First-principles data

MoNb<sub>2</sub>AlC<sub>3</sub> (R3m, rhombohedral) | DFT (PBEsol) | V/N: 11.5 Å³ per atom